At the DFT (PBEsol) level, Sr₂Ag₂PBi (space group P3m1) shows an a of 4.630 Å, a lattice parameter c of 8.348 Å, a mass density of 6.761 g/cm^3, a mean NN distance of 2.883 Å and a shortest nearest-neighbor distance of 2.675 Å.
At the r2SCAN meta-GGA level, a tin dopant on a titanium site (site 1 of 2) in NbTi₂ZrN₄ (space group P4mm) (1/8 substitution) shows an a of 3.129 Å, a lattice parameter c of 8.764 Å, an average distance from the dopant site to its 6 nearest neighbors of 2.186 Å and a per-atom volume change ΔV/V_0 of 1.886 %.